Computed values

LAK on r2SCAN geometries gives a Zn atom (bonded to 4 O; 3.40 Å from the defect) at an O vacancy holding two H (charge +2; as one H on metal and a hydroxyl; the missing O was bonded to 2 Ga and 1 Zn; nearest metals Ga at 1.8 Å, Ga at 1.9 Å, Zn at 2.5 Å, Zn at 3.9 Å and Ga at 3.9 Å) in amorphous form of InGaZnO4 (remark: such values missed their lab check; a learned potential made the glass) a ⁶⁷Zn NMR quadrupolar coupling parameter C_Q of 23.2 MHz.